Simulation summary

- AlN(0001) carrying 3 F per 4 outermost Al, recoil ejection of AlF2 from the surface, AlF2 incl. shared ligands, outward surface-normal kick, 3 Al-N, 2 F-Al surface bonds, Al 1.69 Å below the top atom, 1.00 nm² cell, 0 K: r2SCAN meta-GGA mean Al-N bond length between it and the substrate before the kick 1.92 Å, mean F-Al bond length between it and the substrate before the kick 1.85 Å, mean internal Al-F bond length of the group before the kick 2.12 Å, total Bader charge of the group before recoil 0.64 e, atoms-in-molecules (AIM) charge on the kicked Al before the impulse 2.44 e, mean Bader charge ⟨q_Al⟩ of its bonding partners before the recoil 2.43 e
- amorphous In-Ga-Zn oxide (In:Ga:Zn = 2:1:3), Ga atom (bonded to 4 O; 3.54 Å from the defect) at an O vacancy holding one H (charge -1; as H on metal; the missing O was bonded to 2 In and 2 Zn; nearest metals Zn at 1.8 Å, Zn at 1.9 Å, In at 2.4 Å, In at 3.1 Å and Zn at 3.5 Å): r2SCAN meta-GGA (remark: not checked against measurements; a learned potential made the glass; the structure isn't a minimum in HSE06; it may ionize in a larger cell; metals trap two of the electrons, and in HSE06 such forms are almost never as stable as charge +1; without the cell's charged background, about 0.2 eV higher per unit of positive charge; with the core hole its sign may differ) initial-state contribution to the Ga 1s binding energy shift from the average over Ga atoms in the defect-free film 0.02 eV, Ga 1s binding energy shift without final-state effects, relative to the same atom in the absence of the defect -0.20 eV
- amorphous oxide of Ga and Zn in the atomic ratio 5:1, Zn atom (bonded to 4 O at 1.97 to 2.04 Å), pristine, quenched model 6: LAK on r²SCAN geometries (remark: such values missed their lab check; a learned potential made the glass) QCC C_Q for Zn-67 16.1 MHz
- monoclinic O2Zr, Zr-site Pd, charge -3, spin 1/2, about C1 symmetry, nucleus: Zr with 7 O at 1.96 to 2.31 Å, 3.69 Å from the atom with the most spin: r²SCAN on HSE06 geometries (remark: not checked against measurements) quadrupole interaction constant eQV_zz/h for zirconium-91 24.7 MHz
- Be-doped wurtzite ZnO with Be on 25% of cation sites, uniform switching path through layered-hexagonal, (0001) film, ε_biax = -1%, one quasirandom Zn36Be12O48 cell: DFT-LDA (remark: the same calculation in r2SCAN+rVV10 missed its lab check; real films switch at far lower fields) ideal coercive field from the steepest point of the switching energy profile, forward 38.2 MV/cm, backward-switching intrinsic Ec, from the steepest gradient of the energy–polarization path 39.4 MV/cm
- the reaction CHCHCHCHCCHCH* → CHCHCCHCCHCH* + H* on Al/Cu-terminated η2-CuAl(001) (axes b < c < a): RPBE//rev-vdW-DF2 forward activation barrier from the adsorbed reactant 1.04 eV
- Fe-doped wurtzite AlN with Fe on 8.33% of cation sites, 0 GPa, Al44Fe4N48 quasirandom supercell, single configuration: HSE06 hybrid DFT (remark: the same calculation in r2SCAN+rVV10 missed its lab check) piezoelectric coupling coefficient kt^2 6.5 %
- SiH3CH3_ads → SiH2CH3_ads + H_ads on silicon-terminated Mo5Si3(110): harmonic transition-state theory on RPBE//rev-vdW-DF2 (remark: the barrier may be too low, as DFT didn't follow the whole path; it probably has a faster way to split) log10 of the forward rate coefficient in s⁻¹ at 200 °C 12.8, log10 of the forward rate coefficient in s⁻¹ at 300 °C 12.8, log10 of the forward rate coefficient in s⁻¹ at 400 °C 12.8, log10(k_rev/s⁻¹) at 300 °C, per site at unit coverages 6.7, log10 of the probability of reaction per surface impingement from the gas at 300 °C -0.2
- initially bare cubic TaN(100), then modified (added O: 5.2 per nm²), recoil ejection of O from the surface, PKA: outermost O with 2 O–Ta bonds to the surface, E_PKA = 8.864 eV, direction: outward normal, cell: 0.77 nm², temperature: 0 K, one trajectory: r²SCAN molecular dynamics potential energy change at 5.39 fs 1.81 eV, potential energy change at 11.87 fs 4.57 eV, potential energy change at 20.43 fs 6.09 eV, potential energy change at 29.12 fs 6.79 eV, potential energy change at 41.64 fs 7.32 eV, potential energy change at 58.81 fs 7.62 eV
- single Cu adatom on Al(111) with W in a quarter of its top layer: RPBE (remark: the same calculation in r2SCAN+rVV10 missed its lab check on metal adatoms; the adatom is metastable, as it's lower once it enters or rearranges the surface; the added element's arrangement is assumed) adatom adsorption energy E_ads (gas-phase atom as zero, negative if bound) -2.553 eV
- hydroxylated m-HfO2(-111) slab with 2.3 singly coordinated and 2.3 bridge-bonded OH groups per nm² of surface, surface O atom (bonded to 3 Hf, and to Co of the adsorbate; 1.2 Å below the adsorbate-free surface's top heavy atom) beside the adsorbed product of the step Co(CO)3(NO) → Co(CO)2(NO)* + CO, adsorption density 0.76 nm⁻²: r²SCAN ΔSCF on r²SCAN+rVV10 geometries (remark: its lab check passed, but had no case like this; the product may have lower forms; less sure, as electrons probably drifted into a level that the hole pulls down) O 1s binding energy (referenced to the vacuum level of the adsorbate-free surface, calibrated to one measured line) 535.66 eV, O 1s chemical shift referenced to the substrate's own O 1s line 0.45 eV, core-hole screening contribution to the O 1s BE shift relative to the substrate signal -0.06 eV
- BOC(CH3)(CHC(CH3)(O))* → acac* + B* on the Ir(100) surface, acac: acetylacetonate: r²SCAN+rVV10//rev-vdW-DF2 (remark: not checked against measurements) reaction energy for separately adsorbed reactants and products 0.05 eV
- single Ru atom on suspended 1H-MoS2 monolayer with three S-column vacancies surrounding a single ring: RPBE on r²SCAN+rVV10 geometries (remark: not checked against measurements; assumes that the spin changes freely; leaving the opening costs more) energy barrier for passing through the monolayer from its lowest-energy site 1.36 eV
- the reaction CH3CH2I* → CH3CHI* + H* on Mo(110) precovered with 1.7 PhEt per nm², 1.75 nm² cell, PhEt: ethylbenzene: harmonic transition-state theory on optB88-vdW//rev-vdW-DF2 (remark: the same calculation in rev-vdW-DF2 missed its lab check on clean surfaces' barriers; the barrier may be far too high, as the path may not begin at the reactant's lowest pose; the layer rearranges into a higher form than its reference, and a lower one may exist; the search may have missed a lower arrangement of the layer; the path may rise further; any barrier to entering the layer is left out; only an estimate, as no saddle converged; further bonds break past the saddle) log10(reaction probability per collision from the gas) at 300 °C, site blocking by the layer ignored -6.2
- hydroxylated α-Al2O3(0001), with 15.3 bridging OH per nm², band of the antisymmetric N-C stretch of CH3 bonded to N (mixed with the bend of OH bonded to two Al; rock of CH3 bonded to N; one mode per cell) at the reacting site before the step O-H* + O-SiMe2(NMe2)* → (O)2SiMe2* + HNMe2 (earlier: SiMe2(NMe2)2 binds at O-H and loses NMe2 as HNMe2), 1.4 nm² cell: r²SCAN+rVV10 (remark: such values missed their lab check in r2SCAN+rVV10) harmonic frequency ω 1199 1/cm
- Cu2O in Pn-3m, Rh on Cu's site: DD-RSH-CAM (remark: this charge state isn't settled) shortest Rh–O bond length, q = +2 2.02 Å, rhodium displacement from the lattice site in the +2 charge state 0.13 Å, shortest Rh–O bond length, q = +1 1.99 Å, rhodium displacement from the lattice site in the +1 charge state 0.14 Å, shortest Rh–O bond length, q = 0 1.99 Å, rhodium displacement from the lattice site in the 0 charge state 0.00 Å